Calculated properties

titanium (P6_3/mmc, no. 194), substitutional Hf impurity by PBEsol on r²SCAN geometries (remark: not checked against measurements) -> E_sol(Hf) vs. bulk Hf 0.15 eV
CH3CH(CH3)OH(ads) → CH3C(CH3)OH(ads) + H(ads) on Ru(0001) with 1.3 nm⁻² of preadsorbed hexafluoroacetylacetonate, 1.59 nm² cell, hfac: hexafluoroacetylacetonate by optB88-vdW//rev-vdW-DF2 (remark: the same calculation in rev-vdW-DF2 missed its lab check on clean surfaces' barriers; the clean surface's cell may differ in width) -> change in transition-state energy from the clean surface, with both energies relative to the gas -0.46 eV
amorphous mixed oxide of indium, gallium and zinc in the atomic proportions 1:1:2, O atom (bonded to 1 Ga and 2 Zn; 3.16 Å from the defect) at an O vacancy holding one H (charge +1; as H on metal; the missing O was bonded to 1 Ga and 3 Zn; nearest metals Zn at 1.8 Å, Zn at 1.8 Å, Zn at 2.2 Å, Ga at 2.7 Å and Zn at 3.3 Å) by r2SCAN meta-GGA (remark: such values missed their lab check; a learned potential made the glass) -> ¹⁷O C_Q 5.39 MHz, asymmetry parameter η of the electric field gradient tensor 0.13
amorphous Ga-Zn mixed oxide with a molar Ga-to-Zn ratio of 1:1, O atom (bonded to 3 Ga; 2.66 Å from the defect) at an O vacancy with one H 2.4 Å away (charge -1; as H on metal; the missing O was bonded to 1 Ga and 2 Zn; the metals nearest to the vacant site are Ga at 1.4 Å, Zn at 1.6 Å, Zn at 1.7 Å, Ga at 3.3 Å and Ga at 3.4 Å) by r2SCAN meta-GGA (remark: such values missed their lab check; a learned potential made the glass; metals trap two of the electrons) -> ¹⁷O C_Q 5.71 MHz, asymmetry parameter η of the electric field gradient tensor 0.15
gaseous Se(NH2)(NEt2), name: amido(diethylamido)selenium by ωB97X-D3(BJ) -> zero-point energy 4.537 eV
amorphous In-Ga oxide (In:Ga = 1:5), Ga atom (bonded to 4 O; to 5 O without the defect; 1.99 Å from the defect) at an O vacancy (charge +2; the missing O was bonded to 3 Ga; nearest metals Ga at 1.6 Å, Ga at 2.0 Å, Ga at 2.1 Å, In at 2.9 Å and Ga at 3.6 Å) by r2SCAN meta-GGA (remark: such values missed their lab check; a learned potential made the glass) -> nuclear quadrupole coupling constant C_Q of ⁷¹Ga -26.7 MHz, asymmetry parameter η of the electric field gradient tensor 0.65
amorphous mixed oxide of indium, gallium and zinc in the atomic proportions 3:2:1, O atom (bonded to 2 In and 2 Ga; 3.83 Å from the defect) at an O vacancy (charge +2; the missing O was bonded to 1 In and 2 Ga; nearest metals In at 2.2 Å, Ga at 2.4 Å, Ga at 3.2 Å, In at 3.7 Å and Ga at 3.8 Å) by r2SCAN meta-GGA (remark: such values missed their lab check; a learned potential made the glass) -> ¹⁷O C_Q 3.17 MHz, asymmetry parameter η of the electric field gradient tensor 0.20
Ni at the coincidence heterointerface formed by Ta-terminated trigonal Ta2N(0001) and Cu(111), substituting for Cu 1.0 Å from the interface plane, one solute atom per 0.72 nm², matched at 13:9 surface cells, rotated by 13.9°, Ta2N strained by -1.2% and -1.2% by r2SCAN meta-GGA (remark: not checked against measurements; an idealized interface, with no sites tried inside the Ta2N) -> segregation energy relative to a substitutional site in bulk Cu (negative = favorable segregation) -0.23 eV